At the r2SCAN+rVV10 level, CsCl-type NdZn(100) on tetragonal Si₃Ge(110) [diamond structure (100)] (remark: this method failed a lab check: work of separation) shows a work of separation of 2.68 J/m².
At the r2SCAN level, In3Zr on amorphous SiO2 (remark: a learned potential made the glass) shows an effective work function of 4.118 eV, a work function of the parted electrode of 4.125 eV and a unrelaxed work of separation of 0.184 J/m².
According to r2SCAN, the YRh/AlN(0001̄) interface has an interface energy of 1.62 J/m².
At the r2SCAN+rVV10 level, the Pt-terminated delafossite-type PtCoO₂(0001)–Ag(111) interface shows a work of separation of 3.75 J/m², a work of adhesion (at most twice the metal's surface energy) of 2.48 J/m², a contact angle of 0 degrees and a spacing of 2.39 Å.